At the DD-r²SCANH with spin-orbit coupling level, ordered BeTe0.6Se0.4 [I-4m2] shows a bandgap difference (lowest direct − fundamental, DD-r2SCANH) of 0.05 eV.
At the r2SCAN meta-GGA level, a (101)-oriented RuBaO4 surface [I4_1/a] shows a surface energy γ of 0.52 J m⁻².
According to Boltzmann equation in r²SCAN, ThGeO4 [I4_1/amd] has a wave-like tunneling fraction of the lattice thermal conductivity at 300 K from the Boltzmann transport equation with r2SCAN of 2.54 %, a κL,max/κL,min at 300 K (r2SCAN, BTE) of 1.15, a lattice thermal conductivity along the least conductive direction at 300 K (BTE, r2SCAN) of 10.69 W m-1 K-1, a mean fractional phonon linewidth at T = 300 K from r²SCAN Boltzmann transport calculations of 1.29 % and a r²SCAN-calculated mean κph at 300 K of 11.22 W m-1 K-1.
According to r2SCAN meta-GGA, MoPd7 [I4/mmm] (remark: the magnetic order is undecided) has a magnetic moment per atom of 0.00 μ_B/atom.
According to r²SCAN+rVV10, Sn2Ba3 [I4/mmm] has an enthalpy of formation of -0.61 eV per atom.
At the r²SCAN+rVV10 level, InNb3O9 [P21] shows a mean atomic volume of 11.9 Å³/atom.
At the DD-r²SCANH with spin-orbit coupling level, tetragonal HfO2 shows a bandgap difference (lowest direct − fundamental, DD-r2SCANH) of 0.07 eV.
According to TASK, In2Mg2Te5 [P-3m1] has a calculated VBM–CBM gap of 1.35 eV.